Simulation summary

Task: estimate the r2SCAN+rVV10 result for the band of the bend of OH bonded to Ru and Si (one mode per cell) at the reacting site before the step O-Ru(C5H5)* + H2O + H2O → O-Ru(OH)* + CpH + H2O (earlier: RuCp2 binds at O-H and loses Cp as CpH) on α-cristobalite SiO2(101) with 4.9 single silanols per nm² (1.6 nm² cell).
Answer: share of the named motion in the band 78 %